DFT results

formula  system  method  remark  optical effective mass of the electrons [m_e]  unscreened plasma energy [eV]
F-43m BAs with [Si_B] = 2.3×10²¹ cm⁻³ (6.25% of B sites)  neutral dopants on a regular lattice, r2SCAN cell of the dopant-free crystal, SOC off  LAK on r²SCAN geometries  the same calculation in HSE06 missed its lab check  0.422  2.73
Br-doped γ-InSe (space group R3m), 3.12% Br on the Se sublattice, 5.3×10²⁰ cm⁻³  bulk layered crystal, charge-neutral dopants in a periodic supercell, site adjacent to 3 In (upper half of its layer in z), lattice of the undoped host from r2SCAN+rVV10, local symmetry 3m, spin-orbit omitted  r²SCAN on r²SCAN+rVV10 geometries  the same calculation in HSE06 missed its lab check; another form is close in energy, and other methods may prefer it; the sampled k-points may miss some valleys  0.357  1.43
Sn-doped InGaZnO4 (R3m, 6.25% of Zn sites, 7.7×10²⁰ cm⁻³)  gallium and zinc occupying different crystal layers, neutral dopant superlattice, r2SCAN cell parameters of the undoped host, SOC excluded  LAK on r²SCAN geometries  the same calculation in HSE06 missed its lab check  0.504  2.05
Zn2SnO4 (P4122) with Ce at 3.12% of the Zn positions and a dopant density of 7.7×10^20 cm^-3  neutral dopant in a periodic supercell, site coordinated by 4 O, undoped r2SCAN lattice parameters, without SOC  r2SCAN meta-GGA  the same calculation in HSE06 missed its lab check; the relaxation didn't fully converge  0.407  1.62
Cl-doped γ-InSe (space group R3m), 2% Cl on the Se sublattice, 3.4×10²⁰ cm⁻³  bulk layered compound, periodically repeated neutral dopant, 3-fold In-coordinated site in the top half of its layer along z, undoped r2SCAN+rVV10 lattice parameters, scalar-relativistic  TASK on r²SCAN+rVV10 geometries  the same calculation in HSE06 missed its lab check; the band is ill-defined at some k-points; the sampled k-points may miss some valleys  0.404  1.08
ZnO (P63mc) with Bi on 6.25% of the Zn sites (2.6×10²¹ cm⁻³)  periodic array of neutral dopants, at the undoped r2SCAN lattice, no spin-orbit coupling  r2SCAN meta-GGA  the same calculation in HSE06 missed its lab check; the mass is rough, as the band is strongly mixed  0.736  2.23
InGaZnO4:B (R3m, 25% substitution on the Zn site, [B] = 3.1×10²¹ cm⁻³)  crystal with separate Ga and Zn layers, neutral dopants in a periodic supercell, undoped r2SCAN lattice parameters, C_s site symmetry, without SOC  HSE06 on r²SCAN geometries  this method missed its lab check; the host is distorted throughout the cell; another form is close in energy, and other methods may prefer it  0.638  2.58
H_O-doped MgZnO2 (Pmc2_1, 1.56% of O sites, 6.6×10^20 cm^-3)  ordered alloy, periodic array of neutral dopants, site beside 2 Mg and 2 Zn, at the undoped r2SCAN lattice, site symmetry m, no spin-orbit coupling  LAK on r²SCAN geometries  the same calculation in HSE06 missed its lab check; another form is close in energy, and other methods may prefer it  0.511  1.34
In-site-doped InSb (F-43m) with 9.0×10²⁰ Si atoms per cm³ (6.25% of that sublattice)  periodically repeated neutral impurity, at the pure host's r2SCAN+rVV10 lattice constants, SOC not included  r2SCAN meta-GGA  the same calculation in HSE06 missed its lab check; the sampled k-points may miss some valleys  0.209  2.44
Mo-doped ZnO (P63mc, 1.39% of Zn sites substituted, 5.9×10²⁰ cm⁻³)  ordered doping, neutral 3m-symmetry centers, lattice parameters constrained to undoped r2SCAN values, excluding spin-orbit coupling  LAK on r²SCAN geometries  the same calculation in HSE06 missed its lab check  0.480  1.84
substitutionally Ga-doped w-CdSe (P6_3mc), Ga on 6.25% of the Cd sites, 1.1×10²¹ cm⁻³  periodically repeated neutral impurity, at the pure host's r2SCAN+rVV10 lattice constants, SOC not included  r2SCAN meta-GGA  the same calculation in HSE06 missed its lab check; the mass is rough, as the band is strongly mixed  0.482  1.77